Formula; Symmetry; Case; Functional; Remark; Result; experimental value
ZrGa2-type TiAl2; -; -; r2SCAN; -; density of states within about 0.2 eV of the Fermi energy 0.407 states/eV per atom; -
FeCo2Ni3 intermetallic; No. 99; -; LDA; doubtful: it includes the strain energy of another functional's geometry; ΔEf 0.02 eV per atom; -
DyCoGa intermetallic; No. 62; -; PBE; -; atomic volume 17.8 Å³/atom; -
ZrSSe; -; 2D slab; PBE; -; ΔEf -1.47 eV per atom; -
In4TeSe2S; No. 42; -; PET-OMat-S (machine-learned potential); without LO-TO splitting; ω_max(Γ) 275 cm^-1; -
Ge3SSeTe; No. 156; -; PET-MAD-S 1.6 (machine-learned potential); doubtful: it relaxed to a cell whose proportions differ from the given one's by over 8%; atomic volume 24.2 Å³/atom; -
Fe2Pt3Ni3 intermetallic; No. 115; -; PET-OMat-S (machine-learned potential); without LO-TO splitting; ω_max(Γ) 243 cm^-1; -
In5GaP6 (indium gallium phosphide); No. 156; -; PBEsol; -; reciprocal of the direction-averaged inverse hole effective mass 0.131 m_e; -
SnGe2; P-6m2; +2% biaxial strain in the (0001) plane, other dimensions held; PBE; -; "mean distance to the closest neighbouring atom 2.597 Å; shortest Ge nearest-neighbour distance 2.520 Å; longest Ge–X distance (X = first-shell neighbor) 2.721 Å"; -
Mg2GaAl3O8 (magnesium gallium aluminum oxide); No. 12; -0.8% isotropic strain within the (100) plane; LDA; -; computed band gap 3.68 eV; -
defect chalcopyrite zinc aluminum selenide; -; -3% strain applied along the [001] axis; PBE; -; "lattice constant a 5.689 Å; c-axis lattice parameter 10.65 Å; ρ_calc 4.192 g/cm³; mean distance to the closest neighbouring atom 2.428 Å; shortest Al nearest-neighbour distance 2.415 Å; longest Al–X distance (X = first-shell neighbor) 2.425 Å"; "unstrained ZnAl2Se4 (I-4): density 4.37 g/cm³ (direct experimental density, not x-ray); unstrained ZnAl2Se4 (defect chalcopyrite, I-4): a = 5.503, c = 10.9 Å (298 K)"
Cd2SSe; Amm2; -; rev-vdW-DF2; doubtful; density of states within about 0.2 eV of the Fermi energy 0.055 states/eV per atom; -
Al3PAs2; No. 119; -; PET-OMAD-S (machine-learned potential); without LO-TO splitting; ω_max(Γ) 420 cm^-1; -
GaBP2; R3m; -; PBE; -; atomic volume 16.1 Å³/atom; -
InGa2As3; Imm2; -; PBE; -; "lattice constant a 4.158 Å; b-axis length 12.49 Å; c-axis lattice parameter 5.906 Å; ρ_calc 5.188 g/cm³; mean distance to the closest neighbouring atom 2.515 Å"; -
Hf2Nb3 intermetallic; No. 69; +0.75% isotropic strain within the (100) plane; PET-OMat-S (machine-learned potential); -; atomic volume 19.8 Å³/atom; -